Crystal  Space group  Theory  Remark  Result
platinum copper bismuth antimonide (Pt₇CuBi₂Sb₂)  I4/mmm, no. 139  r2SCAN  metallic, and in good metals electrons carry most of the heat  bulk over shear modulus 3.12; longitudinal sound speed 3.60 km/s; transverse sound speed 1.71 km/s; mean sound speed 1.92 km/s; Debye temperature 208 K; minimum lattice thermal conductivity 0.52 W/(m K)
Ag₂HgGeO₄  Fmm2, no. 42  HSE06  -  calculated band gap 0.87 eV
Ti3SeCl7  P3  HSE06  -  calculated band gap 2.40 eV
Eu3FeO6  Cmc21  r2SCAN+U  -  formation energy -2.87 eV/atom
FeSb2O3Br2  P-1  HSE06  -  calculated least direct gap 2.90 eV; calculated band gap with spin-orbit coupling 2.83 eV
V-Ni-Au compound V₂NiAu  P4/mmm, no. 123  r2SCAN  -  magnetic moment 0.00 μB/atom
CaSbO₃  R3, no. 146  r2SCAN  -  density 5.00 g/cm³
MoPd5  P-62m  r2SCAN  -  nearest neighbours (Pd–Pd) 2.72 Å; nearest neighbours (Mo–Pd) 2.73 Å
Y₃ScC₂Se₂  P3m1, no. 156  r2SCAN  -  electron density of states mass 0.94 m_e; effective density of conduction states at 300 K 2.3e+19 per cm³; distance to the next conduction band 0.37 eV; hole mass 0.39 m_e; hole density of states mass 0.59 m_e; effective density of valence states at 300 K 1.1e+19 per cm³
SrLaCuSi3  Fmmm  r2SCAN  -  permittivity at 633 nm (ε1) 8.4; permittivity at 633 nm (ε2) 16
hafnium niobium carbide (HfNb₅C₄)  C2/m, no. 12  r2SCAN  -  states at the Fermi level 0.37 per eV per atom
barium palladium thorium oxide (Ba₂PdThO₆)  Fm3̄m, no. 225  HSE06  -  calculated least direct gap 3.55 eV; calculated band gap with spin-orbit coupling 3.47 eV; calculated least direct gap with spin-orbit coupling 3.47 eV
strontium bismuth sulfide (Sr₄Bi₂S)  Cmce, no. 64  r2SCAN+rVV10  -  elastic constant (C11) 54.6 GPa; elastic constant (C12) 12.4 GPa; elastic constant (C13) 26.0 GPa; elastic constant (C22) 60.2 GPa; elastic constant (C23) 29.8 GPa; elastic constant (C33) 53.4 GPa
terbium titanium oxide (Tb₂TiO₅)  Pnma, no. 62  r2SCAN  -  distance to the next valence band 0.00 eV
Ba₂SnSe₃F₂  Pnma, no. 62  r2SCAN+rVV10  -  electron effective mass 1.30 m_e
MnRhGeO₆  P4₂nm, no. 102  r2SCAN+U  -  electrons per atom (filled shells, Ge 4p) 0.9; band centre from the valence band top (filled shells, Ge 4p) -6.14 eV; electrons per atom (filled shells, O 2p) 4.9; band centre from the valence band top (filled shells, O 2p) -4.16 eV